formula  system  theory  remark  result
hydroxylated (-111) surface of monoclinic HfO2 with 2.3 terminal and 2.3 bridging OH groups per nm²  C atom (bonded to 3 H and N; one of 4 alike) of intact adsorbed SiMe2(NMe2)2, coverage 0.76 per nm²  HSE06 ΔSCF on r2SCAN+rVV10 geometries  its lab check passed, but had no case like this  C 1s core-electron binding energy (CEBE) from the adsorbate-free substrate's vacuum level on a scale anchored to one measured line 290.59 eV
hydroxyl-covered (0001) face of alpha-Al2O3 bearing 15.3 bridged OH groups per square nanometre  C atom (bonded to 2 H, C and Zn; one of 2 alike) of intact adsorbed ZnEt2, coverage 0.73 per nm²  r2SCAN ΔSCF on r2SCAN+rVV10 geometries  its lab check passed, but had no case like this  C 1s core-electron binding energy (CEBE) from the adsorbate-free substrate's vacuum level on a scale anchored to one measured line 287.88 eV
(111) surface of iridium with 25% of its fcc hollows occupied by oxygen in a 2×2 superstructure  C atom (bonded to H and 2 C, and to Ir of the surface; C-C 1.49 to 1.54 Å, C-surface Ir 2.10 Å) of intact adsorbed pyrrole, coverage 0.98 per nm²  RPBE ΔSCF on r2SCAN+rVV10 geometries  its lab check passed, but had no case like this; a bond of the surface opens  C 1s core-level binding energy (CLBE, Fermi-level reference, aligned to one measured peak) 283.72 eV
clean AlN(10-10)  C atom (in C2H6Al; bonded to 3 H and Al, and to Al of the surface) of reacted AlMe3 (split into C2H6Al (on Al and N) and CH3 (on Al)), coverage 1.08 per nm²  HSE06 ΔSCF on r2SCAN+rVV10 geometries  its lab check passed, but had no case like this; other products may be lower  C 1s core-electron binding energy (CEBE) from the adsorbate-free substrate's vacuum level on a scale anchored to one measured line 288.96 eV
bare Rh(111)  C atom (bonded to H, 2 C and Ru; C-C 1.41 to 1.43 Å, C-Ru 2.28 Å; one of 3 alike) of intact adsorbed Ru(EtCp)2, coverage 1.01 per nm²  RPBE ΔSCF on r2SCAN+rVV10 geometries  its lab check passed, but had no case like this; partly dissociated, with a bond stretched by over 18%  C 1s core-level binding energy (CLBE, Fermi-level reference, aligned to one measured peak) 284.60 eV
gaseous bis(tert-butylimido)bis(dimethylamido)molybdenum (Mo(NtBu)2(NMe2)2)  C atom (bonded to 3 H and N; one of 4 alike), isolated molecule  RPBE ΔSCF on r2SCAN+rVV10 geometries  its lab check passed, but lacked some of these elements  binding energy Eb of the carbon 1s level with respect to the vacuum level on a scale anchored to one measured peak 290.67 eV; ΔBE(C 1s) vs. gas-phase CH4 (reference C bonded to 4 H) -0.17 eV
pristine Mo(110)  C atom (in C3H9Si; bonded to 3 H and Si) of the adsorbed product of the step SiHMe3 → SiMe3* + H*, coverage 0.89 per nm²  RPBE ΔSCF on r2SCAN+rVV10 geometries  its lab check passed, but had no case like this; the product may have lower forms  C 1s core-level binding energy (CLBE, Fermi-level reference, aligned to one measured peak) 283.87 eV
α-cristobalite SiO2 (101) with silanol number αOH = 4.9 nm⁻² (single silanols)  C atom (in C7H9Ru; bonded to 3 C and Ru) of the adsorbed product of the step O-H* + Ru(EtCp)(dmpd) → O-Ru(EtCp)* + Hdmpd (dmpd = 2,4-dimethylpentadienyl), coverage 0.61 per nm²  PBEsol ΔSCF on r2SCAN+rVV10 geometries  its lab check passed, but had no case like this; the product may have lower forms  C 1s core-electron binding energy (CEBE) from the adsorbate-free substrate's vacuum level on a scale anchored to one measured line 290.73 eV
gaseous benzaldehyde  C atom (bonded to H and 2 C; C-C 1.39 Å), isolated molecule  PBEsol ΔSCF on r2SCAN+rVV10 geometries  -  binding energy Eb of the carbon 1s level with respect to the vacuum level on a scale anchored to one measured peak 290.83 eV; ΔBE(C 1s) vs. gas-phase CH4 (reference C bonded to 4 H) -0.01 eV
bare, unpassivated (001) surface of the C54 polymorph of TiSi2  C atom (bonded to O and 2 C, and to Si of the surface) of intact adsorbed hexafluoroacetylacetone (enol), coverage 0.64 per nm²  RPBE ΔSCF on r2SCAN+rVV10 geometries  its lab check passed, but had no case like this; the thin slab distorts; the surface is metastable, as it has a lower form  C 1s core-level binding energy (CLBE, Fermi-level reference, aligned to one measured peak) 286.75 eV
gaseous tris(ethylcyclopentadienyl)yttrium (Y(EtCp)3)  C atom (bonded to 3 C and Y; one of 3 alike), isolated molecule  HSE06 ΔSCF on r2SCAN+rVV10 geometries  its lab check passed, but lacked some of these elements  binding energy Eb of the carbon 1s level with respect to the vacuum level on a scale anchored to one measured peak 289.60 eV; ΔBE(C 1s) vs. gas-phase CH4 (reference C bonded to 4 H) -1.24 eV
clean RuAl(110)  C atom (in C2H6N; bonded to 3 H and N) of reacted Sn(NMe2)4 (split into C6H18N3Sn (on Al and Ru) and C2H6N (on Al and Ru)), coverage 1.00 per nm²  RPBE ΔSCF on r2SCAN+rVV10 geometries  its lab check passed, but had no case like this; other products may be lower  C 1s core-level binding energy (CLBE, Fermi-level reference, aligned to one measured peak) 285.11 eV
gaseous N,N'-dimethyl-2,4-pentanediimine (enamine) (Hnacnac)  C atom (bonded to N and 2 C; C-N 1.30 Å, C-C 1.43 to 1.51 Å), isolated molecule  HSE06 ΔSCF on r2SCAN+rVV10 geometries  -  binding energy Eb of the carbon 1s level with respect to the vacuum level on a scale anchored to one measured peak 290.90 eV; ΔBE(C 1s) vs. gas-phase CH4 (reference C bonded to 4 H) 0.06 eV
clean Si-Co-Si trilayer-terminated CoSi2(111)  C atom (bonded to 3 H and Si; one of 3 alike) of intact adsorbed SiMe3(OMe), coverage 0.91 per nm²  r2SCAN ΔSCF on r2SCAN+rVV10 geometries  its lab check passed, but had no case like this; the hole is probably overscreened in this small cell  C 1s core-level binding energy (CLBE, Fermi-level reference, aligned to one measured peak) 284.39 eV
bare Ru(0001)  C atom (bonded to 3 C and Ru; one of 2 alike) of intact adsorbed Ru(EtCp)2, coverage 0.99 per nm²  RPBE ΔSCF on r2SCAN+rVV10 geometries  its lab check passed, but had no case like this; at best metastable, as a reacted form is lower; the hole is probably overscreened in this small cell; a charge-transfer final state, so the main line may lie higher  C 1s core-level binding energy (CLBE, Fermi-level reference, aligned to one measured peak) 285.30 eV
clean TiN(100)  C atom (bonded to 3 H and Si; one of 3 alike) of intact adsorbed SiMe3(OMe), coverage 0.86 per nm²  RPBE ΔSCF on r2SCAN+rVV10 geometries  its lab check passed, but had no case like this; the hole is probably overscreened in this small cell  C 1s core-level binding energy (CLBE, Fermi-level reference, aligned to one measured peak) 285.63 eV
clean NiAl(110)  C atom (in CF; bonded to F, and to 2 Ni and 2 Al of the surface) of reacted CF2 (split into CF (on Al and Ni) and F (on Al)), coverage 1.08 per nm²  r2SCAN ΔSCF on r2SCAN+rVV10 geometries  its lab check passed, but had no case like this; other products may be lower  C 1s core-level binding energy (CLBE, Fermi-level reference, aligned to one measured peak) 284.39 eV
adsorbate-free Si(100) with buckled Si-Si dimers in a p(2×2) arrangement  C atom (bonded to H and 2 C, and to Si of the surface; one of 2 alike) of intact adsorbed MgCp2, coverage 0.85 per nm²  PBEsol ΔSCF on r2SCAN+rVV10 geometries  its lab check passed, but had no case like this; partly dissociated, with a bond stretched by over 18%  C 1s core-electron binding energy (CEBE) from the adsorbate-free substrate's vacuum level on a scale anchored to one measured line 289.89 eV
clean β-Si3N4(0001) surface  C atom (in C4H11NSi; bonded to 3 H and N; C-N 1.51 Å) of reacted SiMe3(NMe2) (split into C4H11NSi (on N and Si), H (on N) and CH3 (on Si)), coverage 0.67 per nm²  r2SCAN ΔSCF on r2SCAN+rVV10 geometries  its lab check passed, but had no case like this; the surface is metastable, as it has a lower form; other products may be lower  C 1s core-electron binding energy (CEBE) from the adsorbate-free substrate's vacuum level on a scale anchored to one measured line 291.82 eV
gaseous diisopropylzinc (Zn(iPr)2)  C atom (bonded to 3 H and C; one of 4 alike), isolated molecule  RPBE ΔSCF on r2SCAN+rVV10 geometries  its lab check passed, but lacked some of these elements  binding energy Eb of the carbon 1s level with respect to the vacuum level on a scale anchored to one measured peak 290.18 eV; ΔBE(C 1s) vs. gas-phase CH4 (reference C bonded to 4 H) -0.66 eV
gaseous toluene  C atom (bonded to 3 H and C), isolated molecule  RPBE ΔSCF on r2SCAN+rVV10 geometries  -  binding energy Eb of the carbon 1s level with respect to the vacuum level on a scale anchored to one measured peak 290.60 eV; ΔBE(C 1s) vs. gas-phase CH4 (reference C bonded to 4 H) -0.24 eV
bare, unpassivated NiSi(010) (space group No. 62, Pnma setting, b shortest)  C atom (in C4H10AlO; bonded to 3 H and C; one of 2 alike) of reacted AlMe2(OiPr) (split into C4H10AlO (on Ni and Si) and CH3 (on Si)), coverage 0.44 per nm²  r2SCAN ΔSCF on r2SCAN+rVV10 geometries  its lab check passed, but had no case like this; the thin slab distorts; the surface is metastable, as it has a lower form; other products may be lower  C 1s core-level binding energy (CLBE, Fermi-level reference, aligned to one measured peak) 284.98 eV
gaseous trimethoxy(phenyl)silane (SiPh(OMe)3)  C atom (bonded to H and 2 C; C-C 1.39 Å; the lower in binding energy of 2 such; one of 2 alike), isolated molecule  r2SCAN ΔSCF on r2SCAN+rVV10 geometries  -  binding energy Eb of the carbon 1s level with respect to the vacuum level on a scale anchored to one measured peak 290.14 eV; ΔBE(C 1s) vs. gas-phase CH4 (reference C bonded to 4 H) -0.70 eV; initial-state C 1s chemical shift referenced to C bonded to 4 H atoms in the free CH4 molecule 0.75 eV; final-state contribution to the C 1s core-level shift relative to C bonded to 4 H in gas-phase CH4 -1.45 eV
gaseous (tert-butylimido)tris(diethylamido)tantalum (Ta(NtBu)(NEt2)3)  C atom (bonded to 3 H and C; C-C 1.52 Å; one of 6 alike), isolated molecule  PBEsol ΔSCF on r2SCAN+rVV10 geometries  its lab check passed, but lacked some of these elements  binding energy Eb of the carbon 1s level with respect to the vacuum level on a scale anchored to one measured peak 290.02 eV; ΔBE(C 1s) vs. gas-phase CH4 (reference C bonded to 4 H) -0.82 eV
hydroxylated m-ZrO2(-111) at a bridging OH coverage of 4.5 nm⁻²  C atom (in C3H5O2; bonded to 2 H and 2 C) of reacted EtCOOH (split into C3H5O2 (on Zr) and H (on O)), coverage 0.75 per nm²  HSE06 ΔSCF on r2SCAN+rVV10 geometries  its lab check passed, but had no case like this; other products may be lower  C 1s core-electron binding energy (CEBE) from the adsorbate-free substrate's vacuum level on a scale anchored to one measured line 289.92 eV
polar-face SiO2/4H-SiC interface model 4  mean line of the regular C atoms inside the 4H-SiC in a stack  HSE06 ΔSCF  one small model of the interface  C 1s XPS peak position in binding energy (4H-SiC VBM at zero, calibrated to one measured peak) 281.50 eV
pristine (0001) facet of hexagonal-phase La2O3  C atom (in C2H6N; bonded to 3 H and N) of the adsorbed product of the step SiMe3(NMe2) → SiMe3* + NMe2*, coverage 0.83 per nm²  PBEsol ΔSCF on r2SCAN+rVV10 geometries  its lab check passed, but had no case like this; the product may have lower forms; a little less sure, as it converged slowly  C 1s core-electron binding energy (CEBE) from the adsorbate-free substrate's vacuum level on a scale anchored to one measured line 289.69 eV
gaseous acetylene (C2H2)  C atom (bonded to H and C; one of 2 alike), isolated molecule  HSE06 ΔSCF on r2SCAN+rVV10 geometries  -  binding energy Eb of the carbon 1s level with respect to the vacuum level on a scale anchored to one measured peak 291.40 eV; ΔBE(C 1s) vs. gas-phase CH4 (reference C bonded to 4 H) 0.56 eV
gaseous tetraethoxohafnium (Hf(OEt)4)  C atom (bonded to 2 H, O and C; one of 4 alike), isolated molecule  RPBE ΔSCF on r2SCAN+rVV10 geometries  its lab check passed, but lacked some of these elements  binding energy Eb of the carbon 1s level with respect to the vacuum level on a scale anchored to one measured peak 291.70 eV; ΔBE(C 1s) vs. gas-phase CH4 (reference C bonded to 4 H) 0.86 eV